amorphous In-Ga-Zn oxide (In:Ga:Zn = 2:3:1), O atom (bonded to 1 In, 1 Ga and 1 Zn; 2.69 Å from the defect) at interstitial H (charge -1; as a hydroxyl; nearest metals Zn at 2.4 Å, In at 2.5 Å, In at 2.5 Å, Ga at 2.7 Å and Ga at 2.7 Å) by r²SCAN (remark: not checked against measurements; a learned potential made the glass; metals trap two of the electrons, and in HSE06 such forms are almost never as stable as charge +1; without the cell's charged background, about 0.2 eV higher per unit of positive charge; with the core hole its sign may differ) => initial-state O 1s binding-energy shift (relative to its element's mean in the defect-free film) -0.50 eV, initial-state O 1s binding-energy shift (relative to the same atom without the defect) -0.05 eV
amorphous indium gallium oxide with an atomic In:Ga ratio of 1:1, O atom (bonded to 1 In and 2 Ga; 3.46 Å from the defect) at an O vacancy with one H 3.2 Å away (charge -1; as H on metal; the missing O was bonded to 3 In and 1 Ga; the metals nearest to the vacant site are Ga at 1.7 Å, In at 1.8 Å, In at 2.5 Å, Ga at 3.6 Å and Ga at 3.7 Å) by r²SCAN (remark: not checked against measurements; a learned potential made the glass; metals trap two of the electrons, and in HSE06 such forms are almost never as stable as charge +1; without the cell's charged background, about 0.2 eV higher per unit of positive charge; with the core hole its sign may differ) => initial-state O 1s binding-energy shift (relative to its element's mean in the defect-free film) -0.18 eV, initial-state O 1s binding-energy shift (relative to the same atom without the defect) -0.17 eV
amorphous In-Ga oxide (In:Ga = 1:5), O atom (bonded to 3 Ga; 1.96 Å from the defect) at interstitial H (charge +1; as a hydroxyl; nearest metals Ga at 2.4 Å, Ga at 2.5 Å, Ga at 2.6 Å, Ga at 2.8 Å and Ga at 3.1 Å) by r²SCAN (remark: not checked against measurements; a learned potential made the glass; includes a lasting rearrangement of the glass; without the cell's charged background, about 0.2 eV higher per unit of positive charge; with the core hole its sign may differ) => initial-state O 1s binding-energy shift (relative to its element's mean in the defect-free film) 0.52 eV, initial-state O 1s binding-energy shift (relative to the same atom without the defect) 0.11 eV
amorphous indium gallium zinc oxide with an atomic ratio of In:Ga:Zn = 3:1:2, O atom (bonded to 1 In and 2 Ga; 3.21 Å from the defect) at interstitial H (charge +1; as a hydroxyl; nearest metals Zn at 2.3 Å, Zn at 2.5 Å, Zn at 2.8 Å, Ga at 3.1 Å and Zn at 3.1 Å) by r²SCAN (remark: not checked against measurements; a learned potential made the glass; without the cell's charged background, about 0.2 eV higher per unit of positive charge; with the core hole its sign may differ) => initial-state O 1s binding-energy shift (relative to its element's mean in the defect-free film) 0.14 eV, initial-state O 1s binding-energy shift (relative to the same atom without the defect) 0.02 eV
amorphous In-Ga-Zn oxide (In:Ga:Zn = 1:2:1), O atom (bonded to 1 In, 1 Ga and 1 Zn; 2.95 Å from the defect) at interstitial H (charge -1; as a hydroxyl; nearest metals Zn at 2.5 Å, Ga at 2.5 Å, Ga at 2.6 Å, Zn at 2.9 Å and Ga at 3.1 Å) by r²SCAN (remark: not checked against measurements; a learned potential made the glass; it may ionize in a larger cell; metals trap two of the electrons, and in HSE06 such forms are almost never as stable as charge +1; includes a lasting rearrangement of the glass; without the cell's charged background, about 0.2 eV higher per unit of positive charge; with the core hole its sign may differ) => initial-state O 1s binding-energy shift (relative to its element's mean in the defect-free film) -0.41 eV, initial-state O 1s binding-energy shift (relative to the same atom without the defect) -0.20 eV
amorphous In-Zn oxide (In:Zn = 5:1), O atom (bonded to 2 In and 2 Zn; 3.44 Å from the defect) at an O vacancy holding one H (charge +1; as H on metal; the missing O was bonded to 2 In and 2 Zn; nearest metals Zn at 1.9 Å, In at 2.2 Å, In at 2.3 Å, Zn at 2.7 Å and In at 3.8 Å) by r²SCAN (remark: not checked against measurements; a learned potential made the glass; without the cell's charged background, about 0.2 eV higher per unit of positive charge; with the core hole its sign may differ) => initial-state O 1s binding-energy shift (relative to its element's mean in the defect-free film) 0.72 eV, initial-state O 1s binding-energy shift (relative to the same atom without the defect) 0.13 eV
amorphous indium zinc oxide with an atomic In:Zn ratio of 2:1, O atom (bonded to 4 In; 2.90 Å from the defect) at an O vacancy holding one H (charge +1; as H on metal; the missing O was bonded to 3 In and 1 Zn; nearest metals In at 1.9 Å, In at 2.3 Å, In at 2.3 Å, Zn at 2.7 Å and In at 3.3 Å) by r²SCAN (remark: not checked against measurements; a learned potential made the glass; without the cell's charged background, about 0.2 eV higher per unit of positive charge; with the core hole its sign may differ) => initial-state O 1s binding-energy shift (relative to its element's mean in the defect-free film) -0.14 eV, initial-state O 1s binding-energy shift (relative to the same atom without the defect) 0.08 eV
amorphous Ga-Zn oxide (Ga:Zn = 1:2), O atom (bonded to 1 Ga and 2 Zn; 2.79 Å from the defect) at an O vacancy holding one H (charge -1; as H on metal; the missing O was bonded to 1 Ga and 2 Zn; nearest metals Zn at 1.5 Å, Ga at 1.6 Å, Zn at 1.9 Å, Ga at 3.2 Å and Zn at 3.2 Å) by r²SCAN (remark: not checked against measurements; a learned potential made the glass; metals trap two of the electrons, and in HSE06 such forms are almost never as stable as charge +1; without the cell's charged background, about 0.2 eV higher per unit of positive charge; with the core hole its sign may differ) => initial-state O 1s binding-energy shift (relative to its element's mean in the defect-free film) -0.79 eV, initial-state O 1s binding-energy shift (relative to the same atom without the defect) 0.01 eV
amorphous indium gallium zinc oxide with an atomic ratio of In:Ga:Zn = 2:1:1, O atom (bonded to 2 In, 1 Ga and 1 Zn; 3.73 Å from the defect) at an O vacancy (charge +2; the missing O was bonded to 1 In, 2 Ga and 1 Zn; nearest metals In at 1.9 Å, Ga at 2.2 Å, Zn at 2.2 Å, Ga at 2.3 Å and Zn at 2.9 Å) by r²SCAN (remark: not checked against measurements; a learned potential made the glass; without the cell's charged background, about 0.2 eV higher per unit of positive charge; with the core hole its sign may differ) => initial-state O 1s binding-energy shift (relative to its element's mean in the defect-free film) 0.21 eV, initial-state O 1s binding-energy shift (relative to the same atom without the defect) -0.29 eV
amorphous indium gallium zinc oxide with an atomic ratio of In:Ga:Zn = 1:1:4, O atom (bonded to 2 In and 2 Zn; 3.28 Å from the defect) at an O vacancy (charge 0; the missing O was bonded to 2 In and 2 Zn; nearest metals In at 1.5 Å, Zn at 1.8 Å, Zn at 2.2 Å, Ga at 3.0 Å and In at 3.1 Å) by r²SCAN (remark: not checked against measurements; a learned potential made the glass; with the core hole its sign may differ) => initial-state O 1s binding-energy shift (relative to its element's mean in the defect-free film) -0.31 eV, initial-state O 1s binding-energy shift (relative to the same atom without the defect) -0.13 eV
amorphous In-Ga-Zn oxide (In:Ga:Zn = 5:1:3), O atom (bonded to 4 In; 3.46 Å from the defect) at an O vacancy holding one H (charge -1; as H on metal; the missing O was bonded to 2 In, 1 Ga and 1 Zn; nearest metals Ga at 1.8 Å, In at 2.1 Å, In at 2.2 Å, Zn at 2.2 Å and In at 3.5 Å) by r²SCAN (remark: not checked against measurements; a learned potential made the glass; it may ionize in a larger cell; metals trap two of the electrons, and in HSE06 such forms are almost never as stable as charge +1; without the cell's charged background, about 0.2 eV higher per unit of positive charge; with the core hole its sign may differ) => initial-state O 1s binding-energy shift (relative to its element's mean in the defect-free film) -0.34 eV, initial-state O 1s binding-energy shift (relative to the same atom without the defect) -0.11 eV
amorphous Ga-Zn oxide (Ga:Zn = 1:1), O atom (bonded to 2 Ga and 1 Zn; 2.97 Å from the defect) at interstitial H (charge -1; as H on metal; nearest metals Zn at 1.6 Å, Zn at 1.7 Å, Ga at 2.8 Å, Ga at 3.3 Å and Zn at 3.4 Å) by r²SCAN (remark: not checked against measurements; a learned potential made the glass; usually not the lowest form at this charge; includes a lasting rearrangement of the glass; without the cell's charged background, about 0.2 eV higher per unit of positive charge; with the core hole its sign may differ) => initial-state O 1s binding-energy shift (relative to its element's mean in the defect-free film) -0.13 eV, initial-state O 1s binding-energy shift (relative to the same atom without the defect) -0.04 eV
amorphous indium gallium zinc oxide with an atomic ratio of In:Ga:Zn = 3:2:1, O atom (bonded to 2 In and 1 Ga; 2.89 Å from the defect) at an O vacancy holding one H (charge -1; as H on metal; the missing O was bonded to 2 In and 2 Ga; nearest metals Ga at 1.6 Å, In at 2.1 Å, Ga at 2.2 Å, In at 2.8 Å and Zn at 3.4 Å) by r²SCAN (remark: not checked against measurements; a learned potential made the glass; it may ionize in a larger cell; metals trap two of the electrons, and in HSE06 such forms are almost never as stable as charge +1; without the cell's charged background, about 0.2 eV higher per unit of positive charge; with the core hole its sign may differ) => initial-state O 1s binding-energy shift (relative to its element's mean in the defect-free film) -0.35 eV, initial-state O 1s binding-energy shift (relative to the same atom without the defect) 0.03 eV
amorphous indium gallium zinc oxide with an atomic ratio of In:Ga:Zn = 4:1:1, O atom (bonded to 3 In and 1 Zn; 3.56 Å from the defect) at interstitial H (charge +1; as a hydroxyl; nearest metals Ga at 2.7 Å, In at 2.7 Å, In at 2.8 Å, In at 2.9 Å and In at 3.0 Å) by r²SCAN (remark: not checked against measurements; a learned potential made the glass; includes a lasting rearrangement of the glass; without the cell's charged background, about 0.2 eV higher per unit of positive charge; with the core hole its sign may differ) => initial-state O 1s binding-energy shift (relative to its element's mean in the defect-free film) 0.72 eV, initial-state O 1s binding-energy shift (relative to the same atom without the defect) 0.31 eV
amorphous indium zinc oxide with an atomic In:Zn ratio of 1:2, O atom (bonded to 4 In; 2.78 Å from the defect) at an O vacancy (charge 0; the missing O was bonded to 2 In and 2 Zn; nearest metals In at 1.5 Å, Zn at 1.9 Å, Zn at 2.4 Å, In at 2.5 Å and Zn at 2.9 Å) by r²SCAN (remark: not checked against measurements; a learned potential made the glass; includes a lasting rearrangement of the glass; with the core hole its sign may differ) => initial-state O 1s binding-energy shift (relative to its element's mean in the defect-free film) 0.10 eV, initial-state O 1s binding-energy shift (relative to the same atom without the defect) 0.20 eV
amorphous gallium zinc oxide with an atomic Ga:Zn ratio of 2:1, O atom (bonded to 2 Ga; 3.20 Å from the defect) at an O vacancy holding one H (charge +1; as H on metal; the missing O was bonded to 3 Ga; nearest metals Ga at 1.8 Å, Ga at 1.9 Å, Ga at 2.9 Å, Ga at 3.5 Å and Zn at 3.5 Å) by r²SCAN (remark: not checked against measurements; a learned potential made the glass; without the cell's charged background, about 0.2 eV higher per unit of positive charge; with the core hole its sign may differ) => initial-state O 1s binding-energy shift (relative to its element's mean in the defect-free film) -0.09 eV, initial-state O 1s binding-energy shift (relative to the same atom without the defect) 0.28 eV
amorphous gallium zinc oxide with an atomic Ga:Zn ratio of 1:5, O atom (bonded to 4 Zn; 3.18 Å from the defect) at interstitial H (charge +1; as a hydroxyl; nearest metals Zn at 2.3 Å, Zn at 2.5 Å, Zn at 2.5 Å, Zn at 2.6 Å and Zn at 2.7 Å) by r²SCAN (remark: not checked against measurements; a learned potential made the glass; without the cell's charged background, about 0.2 eV higher per unit of positive charge; with the core hole its sign may differ) => initial-state O 1s binding-energy shift (relative to its element's mean in the defect-free film) 0.37 eV, initial-state O 1s binding-energy shift (relative to the same atom without the defect) 0.12 eV
amorphous In-Ga oxide (In:Ga = 3:1), O atom (bonded to 3 In and 1 Ga; 2.90 Å from the defect) at an O vacancy (charge +2; the missing O was bonded to 3 In and 1 Ga; nearest metals In at 1.9 Å, In at 2.2 Å, Ga at 2.4 Å, In at 2.6 Å and In at 3.3 Å) by r²SCAN (remark: not checked against measurements; a learned potential made the glass; without the cell's charged background, about 0.2 eV higher per unit of positive charge; with the core hole its sign may differ) => initial-state O 1s binding-energy shift (relative to its element's mean in the defect-free film) 0.91 eV, initial-state O 1s binding-energy shift (relative to the same atom without the defect) 0.31 eV
amorphous indium gallium oxide with an atomic In:Ga ratio of 2:1, O atom (bonded to 4 In; 2.65 Å from the defect) at an O vacancy with one H 4.3 Å away (charge -1; as H on metal; the missing O was bonded to 2 In and 1 Ga; the metals nearest to the vacant site are In at 1.8 Å, In at 2.0 Å, In at 2.2 Å, In at 2.3 Å and In at 3.8 Å) by r²SCAN (remark: not checked against measurements; a learned potential made the glass; it may ionize in a larger cell; metals trap two of the electrons, and in HSE06 such forms are almost never as stable as charge +1; without the cell's charged background, about 0.2 eV higher per unit of positive charge; with the core hole its sign may differ) => initial-state O 1s binding-energy shift (relative to its element's mean in the defect-free film) -0.20 eV, initial-state O 1s binding-energy shift (relative to the same atom without the defect) 0.28 eV
amorphous indium gallium zinc oxide with an atomic ratio of In:Ga:Zn = 1:4:1, O atom (bonded to 1 In and 2 Ga; 2.73 Å from the defect) at an O vacancy with one H 3.1 Å away (charge -1; as H on metal; the missing O was bonded to 3 Ga; the metals nearest to the vacant site are Ga at 1.6 Å, Ga at 2.3 Å, Ga at 2.6 Å, Ga at 3.0 Å and Zn at 3.2 Å) by r²SCAN (remark: not checked against measurements; a learned potential made the glass; it may ionize in a larger cell; metals trap two of the electrons, and in HSE06 such forms are almost never as stable as charge +1; includes a lasting rearrangement of the glass; without the cell's charged background, about 0.2 eV higher per unit of positive charge; with the core hole its sign may differ) => initial-state O 1s binding-energy shift (relative to its element's mean in the defect-free film) 0.07 eV, initial-state O 1s binding-energy shift (relative to the same atom without the defect) 0.17 eV
amorphous indium gallium zinc oxide with an atomic ratio of In:Ga:Zn = 5:1:6, O atom (bonded to 3 In and 1 Zn; 3.89 Å from the defect) at an O vacancy with one H 2.7 Å away (charge -1; as H on metal; the missing O was bonded to 1 In and 3 Zn; the metals nearest to the vacant site are Zn at 1.6 Å, Zn at 1.8 Å, In at 2.0 Å, Zn at 2.2 Å and Zn at 3.1 Å) by r²SCAN (remark: not checked against measurements; a learned potential made the glass; it may ionize in a larger cell; metals trap two of the electrons, and in HSE06 such forms are almost never as stable as charge +1; without the cell's charged background, about 0.2 eV higher per unit of positive charge; with the core hole its sign may differ) => initial-state O 1s binding-energy shift (relative to its element's mean in the defect-free film) -0.26 eV, initial-state O 1s binding-energy shift (relative to the same atom without the defect) -0.07 eV
amorphous In-Zn oxide (In:Zn = 1:1), O atom (bonded to 2 In and 2 Zn; 3.09 Å from the defect) at an O vacancy holding two H (charge 0; as two H on metals; the missing O was bonded to 2 In and 2 Zn; nearest metals Zn at 2.0 Å, In at 2.1 Å, Zn at 2.5 Å, In at 2.7 Å and In at 3.4 Å) by r²SCAN (remark: not checked against measurements; a learned potential made the glass; the structure isn't a minimum in HSE06; with the core hole its sign may differ) => initial-state O 1s binding-energy shift (relative to its element's mean in the defect-free film) -0.15 eV, initial-state O 1s binding-energy shift (relative to the same atom without the defect) -0.07 eV
amorphous indium zinc oxide with an atomic In:Zn ratio of 1:3, O atom (bonded to 2 In and 2 Zn; 2.80 Å from the defect) at an O vacancy with one H 2.1 Å away (charge -1; as H on metal; the missing O was bonded to 2 In and 2 Zn; the metals nearest to the vacant site are Zn at 1.7 Å, In at 2.0 Å, Zn at 2.3 Å, In at 2.6 Å and Zn at 2.6 Å) by r²SCAN (remark: not checked against measurements; a learned potential made the glass; it may ionize in a larger cell; metals trap two of the electrons, and in HSE06 such forms are almost never as stable as charge +1; without the cell's charged background, about 0.2 eV higher per unit of positive charge; with the core hole its sign may differ) => initial-state O 1s binding-energy shift (relative to its element's mean in the defect-free film) -0.45 eV, initial-state O 1s binding-energy shift (relative to the same atom without the defect) 0.16 eV
amorphous indium gallium oxide with an atomic In:Ga ratio of 1:2, O atom (bonded to 1 In and 2 Ga; 2.37 Å from the defect) at interstitial H (charge +1; as a hydroxyl; nearest metals Ga at 2.5 Å, Ga at 2.7 Å, Ga at 2.7 Å, In at 2.7 Å and Ga at 3.3 Å) by r²SCAN (remark: not checked against measurements; a learned potential made the glass; without the cell's charged background, about 0.2 eV higher per unit of positive charge; with the core hole its sign may differ) => initial-state O 1s binding-energy shift (relative to its element's mean in the defect-free film) 0.20 eV, initial-state O 1s binding-energy shift (relative to the same atom without the defect) 0.15 eV
amorphous indium gallium zinc oxide with an atomic ratio of In:Ga:Zn = 2:1:2, O atom (bonded to 2 In and 1 Ga; 3.64 Å from the defect) at an O vacancy (charge 0; the missing O was bonded to 1 In, 1 Ga and 1 Zn; nearest metals Ga at 1.7 Å, Zn at 1.8 Å, Zn at 2.6 Å, In at 2.9 Å and Ga at 3.7 Å) by r²SCAN (remark: not checked against measurements; a learned potential made the glass; with the core hole its sign may differ) => initial-state O 1s binding-energy shift (relative to its element's mean in the defect-free film) 0.32 eV, initial-state O 1s binding-energy shift (relative to the same atom without the defect) -0.09 eV
am-Ga2O3, O atom (bonded to 3 Ga; 1.69 Å from the defect) at interstitial H (charge -1; as a hydroxyl; nearest metals Ga at 2.4 Å, Ga at 2.5 Å, Ga at 2.7 Å, Ga at 2.7 Å and Ga at 2.8 Å) by r²SCAN (remark: not checked against measurements; a learned potential made the glass; metals trap two of the electrons; without the cell's charged background, about 0.2 eV higher per unit of positive charge; with the core hole its sign may differ) => initial-state O 1s binding-energy shift (relative to its element's mean in the defect-free film) 0.21 eV, initial-state O 1s binding-energy shift (relative to the same atom without the defect) 0.24 eV
amorphous indium gallium zinc oxide with an atomic ratio of In:Ga:Zn = 1:3:6, O atom (bonded to 1 Ga and 2 Zn; to 1 In, 1 Ga and 1 Zn without the defect; 2.77 Å from the defect) at an O vacancy holding one H (charge -1; as H on metal; the missing O was bonded to 1 Ga and 2 Zn; nearest metals Ga at 1.8 Å, Zn at 1.9 Å, Zn at 2.5 Å, Ga at 2.9 Å and Zn at 3.4 Å) by r²SCAN (remark: not checked against measurements; a learned potential made the glass; it may ionize in a larger cell; metals trap two of the electrons, and in HSE06 such forms are almost never as stable as charge +1; without the cell's charged background, about 0.2 eV higher per unit of positive charge; with the core hole its sign may differ) => initial-state O 1s binding-energy shift (relative to its element's mean in the defect-free film) -0.01 eV, initial-state O 1s binding-energy shift (relative to the same atom without the defect) -0.25 eV
amorphous indium gallium zinc oxide with an atomic ratio of In:Ga:Zn = 2:1:3, O atom (bonded to 3 Zn; 4.00 Å from the defect) at an O vacancy with two H 3.6 and 3.9 Å away (charge +2; as one H on metal and a hydroxyl; the missing O was bonded to 1 In and 3 Zn; the metals nearest to the vacant site are Zn at 1.7 Å, Zn at 2.2 Å, Zn at 2.2 Å, In at 2.5 Å and Zn at 3.0 Å) by r²SCAN (remark: not checked against measurements; a learned potential made the glass; without the cell's charged background, about 0.2 eV higher per unit of positive charge; with the core hole its sign may differ) => initial-state O 1s binding-energy shift (relative to its element's mean in the defect-free film) -0.18 eV, initial-state O 1s binding-energy shift (relative to the same atom without the defect) -0.03 eV
a-InGaZnO4 at a low density of 5.53 g/cm³, O atom (bonded to 2 Ga and 1 Zn; 2.40 Å from the defect) at an O vacancy with one H 2.7 Å away (charge -1; as H on metal; the missing O was bonded to 1 Ga and 2 Zn; the metals nearest to the vacant site are Ga at 1.4 Å, Zn at 1.8 Å, Ga at 2.9 Å, Zn at 3.4 Å and Ga at 3.7 Å) by r²SCAN (remark: not checked against measurements; a learned potential made the glass; metals trap two of the electrons, and in HSE06 such forms are almost never as stable as charge +1; without the cell's charged background, about 0.2 eV higher per unit of positive charge; with the core hole its sign may differ) => initial-state O 1s binding-energy shift (relative to its element's mean in the defect-free film) -0.46 eV, initial-state O 1s binding-energy shift (relative to the same atom without the defect) -0.45 eV
amorphous In-Zn oxide (In:Zn = 1:5), O atom (neighbours Zn at 1.95 Å (which has 4 O), Zn at 2.02 Å (4 O), Zn at 2.03 Å (4 O), Zn at 2.34 Å (3 O); 2.5 Å from the defect) at an O vacancy holding one H (charge -1; as H on metal; the missing O was bonded to 1 In and 3 Zn; nearest metals Zn at 1.7 Å, Zn at 1.9 Å, In at 2.1 Å, Zn at 2.6 Å and Zn at 2.9 Å) by r²SCAN (remark: not checked against measurements; a learned potential made the glass; it may ionize in a larger cell; metals trap two of the electrons, and in HSE06 such forms are almost never as stable as charge +1; without the cell's charged background, about 0.2 eV higher per unit of positive charge; with the core hole its sign may differ) => initial-state O 1s binding-energy shift (relative to its element's mean in the defect-free film) -0.28 eV, initial-state O 1s binding-energy shift (relative to the same atom without the defect) -0.57 eV
amorphous gallium zinc oxide with an atomic Ga:Zn ratio of 5:1, O atom (bonded to 1 Ga and 2 Zn; 3.56 Å from the defect) at an O vacancy holding one H (charge +1; as H on metal; the missing O was bonded to 3 Ga; nearest metals Ga at 1.8 Å, Ga at 2.3 Å, Ga at 3.1 Å, Zn at 3.1 Å and Ga at 3.5 Å) by r²SCAN (remark: not checked against measurements; a learned potential made the glass; without the cell's charged background, about 0.2 eV higher per unit of positive charge; with the core hole its sign may differ) => initial-state O 1s binding-energy shift (relative to its element's mean in the defect-free film) -0.05 eV, initial-state O 1s binding-energy shift (relative to the same atom without the defect) 0.40 eV